* ordered W0.5Mo0.5Se2 [P-6m2], neutral tungsten vacancy, 24-atom cell: DFT-r2SCAN (remark: doubtful: the moment doesn't fit the electron count, so bands are partly filled on this k-mesh) total magnetic moment per cell 1.857 μB, largest local spin magnetic moment μ_spin 0.236 μB
* In2GaAl3N6 [P3m1], neutral indium vacancy (site 2 of 2), 36-atom cell: DFT-PBE total magnetic moment per cell 3.002 μB, largest local spin magnetic moment μ_spin 0.498 μB
* CsAuTe [Pmma], Sb substituting for Te, under -2.4% of biaxial strain in the (001) plane, 1 in 8: DFT-r2SCAN total magnetic moment per cell 1 μB, largest local spin magnetic moment μ_spin 0.288 μB
* In3AlGa2P6 [P31m], neutral antisite indium on the phosphorus sublattice (next to 1 Al and 3 In), 36-atom cell: DFT-r2SCAN (remark: doubtful) total magnetic moment per cell 0.221 μB, largest local spin magnetic moment μ_spin 0.015 μB
* GeSi3O8 [Cmmm], N substituting for O (site 3 of 3), 12.5% N: vdW-DF2 total magnetic moment per cell 1 μB, largest local spin magnetic moment μ_spin 0.814 μB
* ordered Hf0.75Zr0.25O2 [Pmm2], neutral hafnium vacancy (site 1 of 2), 24-atom cell: DFT-PBE total magnetic moment per cell 2 μB, largest local spin magnetic moment μ_spin 0.846 μB
* K4ZnP2 [R-3m], neutral phosphorus vacancy, under +1% of biaxial strain in the (0001) plane, 28-atom cell: DFT-PBE (remark: doubtful) total magnetic moment per cell 0.000 μB, largest local spin magnetic moment μ_spin 0.000 μB
* magnesium germanium nitride (MgGeN2) [P3m1], gallium-for-germanium substitution, under -0.5% of biaxial strain in the (0001) plane (on the ordered crystal's own axes), 1 in 9: DFT-PBEsol (remark: doubtful) total magnetic moment per cell 0.912 μB, largest local spin magnetic moment μ_spin 0.228 μB
* ordered GaTe0.5Se0.5 [P63mc], antimony-for-selenium substitution, 1 in 8: PBE+D3(BJ) (remark: doubtful: the moment doesn't fit the electron count, so bands are partly filled on this k-mesh) total magnetic moment per cell 0.555 μB, largest local spin magnetic moment μ_spin 0.050 μB
* YScAl2N4 [R-3m], neutral aluminum vacancy, 32-atom cell: DFT-PBEsol (remark: doubtful: the moment doesn't fit the electron count, so bands are partly filled on this k-mesh) total magnetic moment per cell 1.517 μB, largest local spin magnetic moment μ_spin 0.190 μB
* Ga4SeS3 [P3m1], C substituting for Ga (site 2 of 4), 1 in 16: PBE+D3(BJ) (remark: doubtful: the moment doesn't fit the electron count, so bands are partly filled on this k-mesh) total magnetic moment per cell 0.556 μB, largest local spin magnetic moment μ_spin 0.048 μB
* magnesium orthosilicate (Mg2SiO4) [P-3m1], nitrogen-for-oxygen substitution (site 2 of 2), 6.25% N: PBE+D3(BJ) total magnetic moment per cell 1 μB, largest local spin magnetic moment μ_spin 0.849 μB
* HfZrTi2S8 [Pm], Ta substituting for Ti (site 1 of 2), 1 in 4: DFT-HSE06 (remark: doubtful) total magnetic moment per cell 0.500 μB, largest local spin magnetic moment μ_spin 0.463 μB
* ordered Hf0.5Zr0.5O2 [P-4m2], neutral hafnium vacancy, 24-atom cell: DFT-PBE total magnetic moment per cell 4 μB, largest local spin magnetic moment μ_spin 0.576 μB
* KBe2BO3F2 [R32], neutral fluorine vacancy, 36-atom cell: DFT-PBEsol total magnetic moment per cell 1 μB, largest local spin magnetic moment μ_spin 0.052 μB
* Suzuki-type Li6VCl8, neutral lithium vacancy, 30-atom cell: DFT-r2SCAN total magnetic moment per cell 4.999 μB, largest local spin magnetic moment μ_spin 2.286 μB
* NaLiNb2O6 [R3], magnesium-for-lithium substitution, 1 in 4: LDA+U (remark: doubtful) total magnetic moment per cell 0.014 μB, largest local spin magnetic moment μ_spin 0.003 μB
* CdCl2, neutral Cd vacancy in a sheet, 36-atom cell: DFT-PBE total magnetic moment per cell 2 μB, largest local spin magnetic moment μ_spin 0.184 μB
* barium selenide (BaSe) [I4/mmm], neutral selenium vacancy, under -0.75% of biaxial strain in the (001) plane, 32-atom cell: DFT-PBEsol (remark: doubtful: the moment doesn't fit the electron count, so bands are partly filled on this k-mesh) total magnetic moment per cell 0.750 μB, largest local spin magnetic moment μ_spin 0.010 μB
* KSnP [P63mc], neutral tin vacancy, 24-atom cell: DFT-r2SCAN total magnetic moment per cell 1.996 μB, largest local spin magnetic moment μ_spin 0.260 μB
* Ga2AlN3 [Cm], neutral Ga vacancy (site 4 of 4), 24-atom cell: PBE+D3(BJ) total magnetic moment per cell 3 μB, largest local spin magnetic moment μ_spin 0.627 μB
* Al6PAs3Sb2 [Cm], neutral arsenic vacancy (site 2 of 3), 36-atom cell: HSE03 (remark: doubtful) total magnetic moment per cell 0.990 μB
* TiSSe, neutral Se vacancy in a sheet, 36-atom cell: DFT-HSE06 total magnetic moment per cell 1.996 μB, largest local spin magnetic moment μ_spin 0.339 μB
* InAlO3 [P63/mmc], neutral aluminum vacancy, 30-atom cell: DFT-r2SCAN total magnetic moment per cell 3 μB, largest local spin magnetic moment μ_spin 0.551 μB